We ran r²SCAN+D3(BJ)-ATM+SOC on LaPd2Au (P4/mmm) and found that its V/N is 19.3 Å³/atom.
We ran SevenNet-0 (machine-learned potential) on Pb₃Sn₃Se₂Te₄ (C2/m, monoclinic) (+3% biaxial strain in (010), no Poisson relaxation) (remark: without LO-TO splitting) and found that its top zone-centre optical mode is 127 cm⁻¹.